{"compound": "tetragonal AuCuIn₂Te₄", "space_group": "I-42m", "method": "GGA-PBEsol", "remark": "without LO-TO splitting", "top zone-centre optical mode [cm^-1]": 175}